DFT results

Y3Al2 (1 0 0) (P42/mnm), t_film = 16.5 Å by DFT (r2SCAN) → DOS near EF (about ±0.2 eV) 0.965 states/eV per atom
Al3P2As (1 0 0) (Pmn21), t_film = 7.9 Å by RPBE (remark: doubtful: it includes the strain energy of another functional's geometry) → surface energy per unit area 0.7 J/m²
Hf2TiVO8 (Pm) by DFT-PBEsol → lattice parameter a 6.206 Å, b-axis length 3.871 Å, unit cell dimension c 9.134 Å
Ag4AlGa3Se4Te4 (C2) by DFT (LDA) (remark: doubtful: it includes the strain energy of another functional's geometry) → formation energy per atom -0.3 eV atom⁻¹
ordered CdSe0.5Te0.5 (P3m1) by Stillinger-Weber (force field) → volume 31 Å³ per atom
InGa2N3 (0 1 0) (Cm), t_film = 5.0 Å by DFT-PBE → surface energy per unit area 1.5 J/m²
HfS2, two-dimensional structure by DFT (LDA) → EA 5.4 eV
Ta6AuSb (Pm-3) by AM05 (remark: doubtful: the cell and its end members may not have kept one structure) → mixing enthalpy with respect to Pm-3n Ta3Sb and Pm-3n Ta3Au 42.84 meV per atom
LiAgCl2 (11-20) (R-3m), t_film = 5.6 Å by PBE0@PBE → IP 6.9 eV
GaAlBAs3 (P3m1), neutral aluminum-on-gallium antisite, 24 atoms/cell by optB88-vdW → calculated max. energy gap near EF 0.325 eV, calculated gap between the highest occupied and lowest unoccupied levels 0.325 eV
Ga2Al3PSb4 (Cm), neutral Sb vacancy (next to 1 Al and 3 Ga), 30-atom cell, from the pure elements by PET-OMat-S (machine-learned potential) → E_form 2.6 eV
NbMoS4, arsenic atom occupying a sulfur lattice site (next to 2 Mo and 1 Nb) in a sheet, doped with 6.25% arsenic by DFT-PBEsol (remark: doubtful: the average over energy may be far from the value at the Fermi level itself, and can even change the other way) → DOS near EF (about ±0.4 eV) 0.506 states/eV per atom
TaNiAl2 (I-4m2) by PET-OMat-S (machine-learned potential) → Hill-averaged shear modulus GH 49.13 GPa, aggregate Young's modulus Y (VRH) 132.4 GPa, c11 201.9 GPa, c12 153.7 GPa, c13 100.1 GPa, c33 202.0 GPa
ZnNi3O4 (R-3m), Li substituting for Ni, 1 in 12 by DFT-PBEsol → substitutional energy -2.7 eV
SnBi2Se2Te2 (R3m), two-dimensional structure, 2-layer slab by DFT-PBE → calculated band-gap energy 0.0 eV
B2PN (P-4m2), oxygen atom occupying a phosphorus lattice site, 1-in-8 replacement by DFT (r2SCAN) → net μ_spin per cell 1 μ_B, maximum local spin moment 0.186 μ_B
Ta2GaAg5 (P-4m2) by MACE-MPA-0 (machine-learned potential) → Γ-point frequency of the computational cell's topmost phonon branch 177.8 cm⁻¹
Zr2Si (1 0 1) (I4/mcm), t_film = 8.2 Å by DFT-PBEsol → surface energy per unit area 2.2 J/m²
wurtzite AlP (P63mc), (10-10) surface, 16.8 Å film by DFT-PBEsol → surface energy per unit area 0.9 J/m²
InAs, (110) film, about 13 Å thick by SCAN → IP 5.1 eV
ordered Sc0.5Ga0.5N (11-20) (R-3m), t_film = 6.2 Å by DFT-PBE → EA 2.9 eV
InAgTe2 (1 0 0) (P-421m), t_film = 14.7 Å by r2SCAN+D3(BJ) → EA 4.2 eV
CuCr2S4 (I41/amd), neutral copper-on-chromium antisite, 28 atoms/cell by DFT-PBEsol → DOS near EF (about ±0.4 eV) 0.466 states/eV per atom, spin polarization near EF 58.66 %, net μ_spin per cell 15.64 μ_B, maximum local spin moment 2.380 μ_B
ordered GeSe0.25S0.75, two-dimensional structure by HSEsol → IP 4.7 eV